Computed values

## CoCuAl$_6$ in Pmmm, #47, neutral Co vacancy, 32-atom cell
r2SCAN results
N(E) within ~0.4 eV of E$_F$: 0.404 states/eV per atom

## LaSn2Sb in P4/mmm, Ge substituting for Sb, 1 in 8
r2SCAN+D3(BJ) results
N(E) within ~0.4 eV of E$_F$: 0.570 states/eV per atom